rhombohedral YSbBr$_6$ [R$\bar{3}$] was studied in r²SCAN+rVV10, calibrated, where its IS (121Sb) equals -9.68 mm/s.